## orthorhombic TaWMo<sub>4</sub>RuIr (Pmm2)
DFT (LDA) results
electronic density of states near the Fermi level (within about 0.4 eV): 0.999 states/eV per atom
mixing enthalpy with respect to Pmmm W<sub>2</sub>Mo<sub>4</sub>RuIr and Pmmm Ta<sub>2</sub>Mo<sub>4</sub>RuIr: -5.148 meV atom⁻¹

## orthorhombic Nb<sub>4</sub>Ni<sub>3</sub>Pt (Fmm2)
DFT (LDA) results
calculated bandgap: 0.0 eV

## tetragonal MnFe<sub>2</sub>CoNi<sub>2</sub>(110) surface (P4/mmm), d<sub>slab</sub> = 6.9 Å
DFT-PBEsol results
vacuum work function: 4.6 eV

## tetragonal RhPdIn<sub>2</sub> (P4/mmm), neutral interstitial C atom, 32-atom supercell, elemental reference states
DFT-r2SCAN results
defect formation enthalpy ΔH<sub>f</sub>: 3.4 eV

## HfVO4, (001) film, about 10 Å thick ({110} on the underlying tetragonal axes), with Se for the outermost O
mBEEF results
largest on-site spin moment: 1.817 μB

## orthorhombic Pb<sub>4</sub>S<sub>3</sub>Se (Cmmm), neutral Se vacancy, 32-atom supercell, elemental reference states
DFT-r2SCAN results
defect formation enthalpy ΔH<sub>f</sub>: 2.5 eV

## orthorhombic CuC<sub>2</sub>N<sub>3</sub> (Cmcm)
GW (G0W0@r2SCAN) results
calculated largest gap near E<sub>F</sub>: 3.424 eV
calculated occupied-unoccupied gap: 3.424 eV

## orthorhombic SrCaScAg<sub>4</sub>Ge<sub>3</sub> (I2<sub>1</sub>2<sub>1</sub>2<sub>1</sub>)
PET-MAD-S 1.6 (machine-learned potential) results
incompressibility: 65 GPa

## rhombohedral HgMnO<sub>3</sub> (R-3), neutral Hg-on-Mn antisite defect, 40-atom simulation cell
DFT-PBEsol results
total magnetization of the cell: 2.97 μB
largest on-site spin moment: 2.235 μB

## L21 TaCo<sub>2</sub>Al(110) surface, d<sub>slab</sub> = 4.2 Å
DFT-HSE06 results
remark: doubtful: it includes the strain energy of another functional's geometry
specific surface energy: 2.7 J m-2

## ScInO (R-3m)
MACE-MPA-0 (machine-learned potential) results
mean atomic volume: 19 Å3/atom

## monoclinic AlGaSSe<sub>2</sub> (Cc)
LAK results
mean atomic volume: 25 Å3/atom